First-principles data

Task: estimate the r2SCAN+rVV10 result for a freestanding HfO2 membrane with (101) faces and 7 cation layers, derived from the centrosymmetric Pbcn polymorph (bare slab, Miller indices for a 4.9 × 5.7 × 5.2 Å cell) (remark: not checked against measurements).
Answer: average Bader charge on the cations of cation plane 7, counting from the surface of higher vacuum energy 2.59 e